DFT results

formula & space group & system & method & result \\
\hline
BiNiO(AsO4) & P-1 & absolute temperature 300 K & r2SCAN+U & frequency below which heat is carried (50%) 41 cm-1; frequency below which heat is carried (90%) 141 cm-1 \\
BaCo2(PO4)2 & R-3 & - & r2SCAN+U & mean phonon frequency (Ba) 85 cm-1; mean phonon frequency (Co) 210 cm-1; mean phonon frequency (P) 636 cm-1; mean phonon frequency (O) 504 cm-1 \\